DFT results

elemental silicon-I, pair made of interstitial nitrogen and a substitutional sulfur atom, net spin 0 μB at charge +1 and 1 μB at charge 0 by HISS + one-dimensional multiphonon theory with HSE06 coupling (remark: depends on the cell's size; from an extrapolated curve; near or past the s-wave limit, so it only shows fast capture; such values missed their lab check badly, and real capture can be far faster) => σ$_{n}$ (direct multiphonon, 300 K, q = +1) 1.7e-13 cm²
(101) surface of α-cristobalite SiO$_{2}$ with a single-silanol density of 4.9 nm⁻², Ta atom (bonded to 5 F, and to O of the surface) of intact adsorbed TaF5, coverage 0.61 per nm² by PBEsol ΔSCF on r2SCAN+rVV10 geometries (remark: its lab check passed, but had no case like this; its calibration, in a metal, may not carry over; less sure, as electrons probably drifted into a level that the hole pulls down; less sure for a transition metal in a compound) => Ta 4f7/2 BE (vs. E$_{vac}$ of the adsorbate-free surface, one-point calibration to experiment) 33.94 eV
initially bare TiN(100), then modified (added F: 2.8 per nm²), recoil ejection of F from the surface, kick along the outward normal to the F atom, which has 1 F-Ti bond to the surface and is outermost, 0.71 nm² cell at 0 K by r2SCAN molecular dynamics (remark: not checked against measurements) => estimated kinetic energy remaining in the outward motion of F once free of the surface, given a recoil of 8.851 eV 2.62 eV
the reaction SiH2Cl2* → SiHCl2* + H* on Mo(321) by rev-vdW-DF2 (remark: it probably has a faster way to split; the saddle is mainly another motion than the bond's breaking; further bonds break past the saddle) => Si-H bond length in the transition state (breaking bond) 1.54 Å, ν‡ (magnitude of the imaginary frequency, fixed slab) 140 1/cm, Q$_{ads}$^TS (Bader, net) -0.25 e, ZPE correction to E$_{a}$,fwd -0.07 eV
the aqueous cleavage of the Zr-O bond of Zr(OH)3-OZr(OH)3 (a cluster model of ZrO2) by HF2⁻ with NH4⁺, 3 further explicit waters, etchant at 1 mol/L, its parts already together, a path on which the metal first binds the new group by ωB97M-V/SMD//B3LYP-D4 (remark: this method missed its lab check; rough, as its top isn't a saddle; the metal has fewer neighbors than in many solids, so may react far more easily than its film; the metal may hold too few waters; ωB97M-V's barriers on metals are below measured ones; forms with a further bridge, which can be much lower, were left out) => activation free energy at 25 °C (largest rise from the reactants or any earlier minimum) 53.6 kJ/mol, common logarithm of the transition-state theory (TST) rate per bond per second with 1 molar pre-associated etchant at 25 °C 3.4
CaF2 (space group Fm-3m), interstitial Na by HSE (remark: a lower state may be missing; the carriers may be the host's own; the host's gap may be too narrow; this method missed its lab check) => (+/0) CTL above the VBM 9.01 eV, (+/0) CTL below the CBM 0.43 eV
atomic Cl adsorbate/HfN(100) (mixed Hf/N termination) by detailed balance with unit sticking on RPBE//rev-vdW-DF2 (remark: the same calculation in rev-vdW-DF2 missed its lab check on binding energies; the program warned about an electronic state) => log10 k$_{des}$(200 °C) in s⁻¹ -33.2, log10 k$_{des}$(300 °C) in s⁻¹ -25.0, log10 k$_{des}$(400 °C) in s⁻¹ -19.2
wurtzite AlN doped with Sc (41.7% of all cation sites), with the dopants restricted to alternating c-planes, stress-free, Al28Sc20N48 cell by r2SCAN+rVV10 => volume per cation 23.87 Å^3, unit-cell c/a ratio 1.554, mean wurtzite internal parameter u 0.3902
slab model of the tetragonal ZrO$_{2}$ (100) surface (P42/nmc, free-standing, 8 cation layers), indexed on a 3.6 × 3.6 × 5.2 Å cell, with 5 H2O taken up on each face per 37 Å² cell by one-shot HSE06 on r2SCAN+rVV10 orbitals and geometries (remark: the same calculation in r2SCAN+rVV10 missed its lab check; rough, as the bare film leaves this phase) => binding energy per adsorbed H$_{2}$O relative to the pristine film (negative for favorable binding) -0.806 eV
clean Cu(111), reaction [Cl]* + Ru(EtCp)2 → EtCp* + [Cl]Ru(EtCp) (Ru(EtCp)2 = bis(ethylcyclopentadienyl)ruthenium) at a full inhibitor layer of trichloro(propyl)silane (bound by Si(nPr)Cl3 → SiC3H7Cl2* + Cl*; 2.0 per nm²), less one molecule per cell,, 1.48 nm² cell, gas at 10 Pa by transition-state theory on r2SCAN+rVV10 (remark: not checked against measurements; a lower path may exist; from a constrained structure, not a true saddle; the products lie above the transition state; with estimated vibrations) => lg(r$_{net}$ / s⁻¹) per site, competing pathways excluded, T = 150 °C -19.1, lg(r$_{net}$ / s⁻¹) per site, competing pathways excluded, T = 250 °C -14.8, lg(r$_{net}$ / s⁻¹) per site, competing pathways excluded, T = 350 °C -12.1
the aqueous equilibrium [Ru(NH2OH)2(H2O)4]³⁺ + NH2OH ⇌ [Ru(NH2OH)3(H2O)3]³⁺ + H2O, ligand, in any protonation state: hydroxylamine by r2SCAN-D4/SMD//B3LYP-D4 with no outer waters (remark: the same calculation in ωB97M-V/SMD missed its lab check; the method's mean absolute error on like measurements is 8.8 log units) => base-10 logarithm of the binding constant K at 25 °C 10.4
wurtzite zinc monoxide (space group P6$_{3}$mc, no. 186), substitutional antimony impurity at the zinc site, charge +1, no free-carrier scattering, averaged over directions by HSE06 (partly with r2SCAN force constants) + T-matrix and Boltzmann transport (remark: the same calculation in r2SCAN missed its lab check on dopants that give free carriers; the defect's scattering is probably a little low) => κ$_{ph}$ (T = 300 K, n$_{def}$ = 1 × 10¹⁷ cm⁻³) 53.9 W/mK, phonon thermal conductivity at 300 K and a defect density of 1 × 10¹⁸ cm⁻³ 51.8 W/mK, κ$_{lat}$(300 K) at a defect concentration of 1×10¹⁹ cm⁻³ 42.1 W/mK, lattice thermal conductivity at 300 K for a defect concentration of 1 × 10²⁰ cm⁻³ 22.9 W/mK, κ$_{L}$ at 300 K with 1 × 10²¹ defects/cm³ 6.92 W/mK
dissociation step *Ru(CH$_{3}$)(CO)$_{2}$ → *Ru(CH$_{3}$)(CO) + *CO on the (0001) facet of Ru by RPBE//rev-vdW-DF2 (remark: this method puts whole depositions too far uphill) => reaction energy E$_{rxn}$, non-interacting separate adsorbates -0.58 eV
gaseous BF3(PMe3)⁺, doublet, in loosely held pieces, cation of: trifluoro(trimethylphosphine)boron by ωB97X-D3(BJ) => stockholder (Hirshfeld) charge on B 0.44 e, lowest Hirshfeld partial charge on any F atom -0.14 e, highest Hirshfeld charge on any F atom -0.12 e, integrated spin density on the B atom (Hirshfeld partitioning) 0.01, minimum Hirshfeld spin population on any F atom 0.00, maximum Hirshfeld spin population on a single F atom 0.01
clean Si$_{0.5}$Ge$_{0.5}$(001)-(2×1), reaction PH3(g) → PH2* + H* (dissociative adsorption) at the two atoms of one dimer (bare Si and bare Si), 2.46 nm² cell by HSE06-D3(BJ)//r2SCAN+rVV10 (remark: not checked against measurements; one random arrangement of the alloy) => adsorption energy before reaction (negative if bound) -1.48 eV, overall reaction energy, from the separated reactants to the product -2.34 eV
all-amorphous Al$_{2}$O$_{3}$-on-SiO$_{2}$ stack, Al atom (bonded to 3 O at 1.73 to 1.88 Å; 1.6 Å from the defect's centre; 1.1 Å into the amorphous Al2O3 from the interface) at an O vacancy (charge 0; 1.2 Å into the amorphous Al2O3 from the interface) in a stack by r2SCAN ΔSCF on HSE06 geometries (remark: atoms' shifts narrowly missed their lab check; one small model of the interface; the frozen core made Al's shifts 12% off in test molecules) => Al 2p chemical shift from the average binding energy in the bulk-like region of the amorphous Al$_{2}$O$_{3}$ in the absence of the defect -1.02 eV